Computed values

Formula	Symmetry	System	Functional	Remark	Result
W5Mo4	C2/m	(100) surface plane, d_slab = 14.1 Å	HSE06	-	DOS near E_F (about ±0.2 eV) 0.666 states/eV per atom
Hf2Ta2NbC5	I4/mmm	(001) surface plane, d_slab = 11.2 Å	HSE06	-	DOS near E_F (about ±0.2 eV) 0.236 states/eV per atom
C40 titanium disilicide	-	(11-20) surface plane, d_slab = 8.6 Å	HISS	-	DOS near E_F (about ±0.2 eV) 0.332 states/eV per atom
Sr2CaAg6	-	(10-10)-cut slab, film thickness ca. 7 Å, Miller–Bravais indices {11-20} in the hexagonal parent, Cu substitution at the outermost Ag positions	HSE06	doubtful	DOS near E_F (about ±0.2 eV) 0.238 states/eV per atom
Ti4IrCo	P4/mmm	-	BLYP	-	DOS near E_F (about ±0.2 eV) 0.650 states/eV per atom; spin polarization P close to the Fermi level 1.36 %; maximum atom-resolved spin moment 0.244 μB
Ir8Cu	I4/mmm	(100) surface plane, d_slab = 4.0 Å	BEEF-vdW	-	DOS near E_F (about ±0.2 eV) 1.278 states/eV per atom
TaPtS2Se2	Cm	two-dimensional (2D) nanosheet, 1-layer slab	HSE06+D3(BJ)	-	DOS near E_F (about ±0.2 eV) 0.559 states/eV per atom
FeCo3	R-3m	(11-20) surface plane, d_slab = 7.4 Å	r²SCAN	-	DOS near E_F (about ±0.2 eV) 0.769 states/eV per atom; spin polarization P close to the Fermi level -67.02 %; maximum atom-resolved spin moment 3.276 μB
SrMg2Pt	Cmcm	(001) surface plane, d_slab = 4.1 Å	r²SCAN	-	DOS near E_F (about ±0.2 eV) 0.448 states/eV per atom
Mg2Ag3In	P-3m1	(10-10) surface, 16.2 Å film	r²SCAN	-	DOS near E_F (about ±0.2 eV) 0.292 states/eV per atom
Co2PdNi5	R3m	(11-20) surface plane, d_slab = 3.8 Å	PBEsol	-	DOS near E_F (about ±0.2 eV) 1.572 states/eV per atom; spin polarization P close to the Fermi level -71.13 %; maximum atom-resolved spin moment 1.975 μB
TiMoSeTe3	C2/m	two-dimensional (2D) nanosheet, 1-layer slab	r²SCAN	-	DOS near E_F (about ±0.2 eV) 0.547 states/eV per atom
Co2Si3	P-3m1	(0001) surface plane, d_slab = 4.6 Å	PBEsol+SOC	doubtful: a missing or small moment may come from starting with too little spin, or none	DOS near E_F (about ±0.2 eV) 0.698 states/eV per atom
Rh3Ga	Pmmn	(100) surface, 6.6 Å film	HSE06	-	DOS near E_F (about ±0.2 eV) 0.780 states/eV per atom
TiRh5	Cmmm	-	PBEsol	-	DOS near E_F (about ±0.2 eV) 1.071 states/eV per atom; isotropic shear modulus μ (Hill approximation) 149.2 GPa; isotropic Young's modulus in the Voigt–Reuss–Hill (VRH) scheme 377.9 GPa; ν (Hill average) 0.266; aggregate compressional wave velocity V_P 6.413 km/s; polycrystalline shear wave velocity 3.620 km/s
CuIn3	P21/m	(010) surface, 11.8 Å film	PBEsol	-	DOS near E_F (about ±0.2 eV) 0.433 states/eV per atom
ZrNi2Sn	P6_3/mmc	-	PBEsol	-	DOS near E_F (about ±0.2 eV) 0.680 states/eV per atom
SrPtAs	-	(11-20)-cut slab, thickness ≈ 11 Å, indices referred to the ordered cell, Ca substituted for the outermost Sr	MS1	-	DOS near E_F (about ±0.2 eV) 0.505 states/eV per atom
TiCuSb	I4/mmm	(001) surface, 20.1 Å film	LDA	-	DOS near E_F (about ±0.2 eV) 0.682 states/eV per atom
TaWMo2P4	P3m1	-	r²SCAN+SOC	-	DOS near E_F (about ±0.2 eV) 0.393 states/eV per atom
SrMgAg	-	(100)-cut slab, thickness ≈ 8 Å, indices referred to the ordered cell, Au substituted for the outermost Ag	HSE06	-	DOS near E_F (about ±0.2 eV) 0.331 states/eV per atom
Y2SnN	P6_3/mmc	(10-10) surface plane, d_slab = 15.1 Å	PBEsol	-	DOS near E_F (about ±0.2 eV) 0.491 states/eV per atom
Fe4Rh5Cu	P4/mmm	(101) surface plane, d_slab = 11.7 Å	PBEsol	-	DOS near E_F (about ±0.2 eV) 0.916 states/eV per atom; spin polarization P close to the Fermi level -18.84 %; maximum atom-resolved spin moment 3.245 μB
Ca2ZnGa6	C2/m	(110) surface plane, d_slab = 20.1 Å	r²SCAN+D3(BJ)	-	DOS near E_F (about ±0.2 eV) 0.320 states/eV per atom
TiNb2Mo3	Amm2	-	HISS+SOC	-	DOS near E_F (about ±0.2 eV) 0.805 states/eV per atom
Nb2Mo2CN3	P2/m	-	r²SCAN	-	DOS near E_F (about ±0.2 eV) 0.256 states/eV per atom
Y2ScRh3	Cmmm	(010) surface plane, d_slab = 14.1 Å	HSE06	doubtful	DOS near E_F (about ±0.2 eV) 0.486 states/eV per atom
SrTl3	-	(111)-cut slab, around 8 Å in thickness	PBEsol	doubtful: the k-mesh, or the interpolation on it, may be too coarse	DOS near E_F (about ±0.2 eV) 0.760 states/eV per atom
Pt5NiCu4	P4/mmm	(110) surface plane, d_slab = 7.7 Å	PBEsol	-	DOS near E_F (about ±0.2 eV) 1.077 states/eV per atom; spin polarization P close to the Fermi level -26.19 %; maximum atom-resolved spin moment 0.807 μB
ZrFe4Si2	P42/mnm	(001) surface, 7.3 Å film	PBEsol	-	DOS near E_F (about ±0.2 eV) 1.014 states/eV per atom; spin polarization P close to the Fermi level 2.93 %; maximum atom-resolved spin moment 2.090 μB
SrLa4	I4/mmm	-	optB88-vdW	-	DOS near E_F (about ±0.2 eV) 1.524 states/eV per atom
GeSeTe	P21/m	-	r²SCAN+rVV10	-	DOS near E_F (about ±0.2 eV) 0.040 states/eV per atom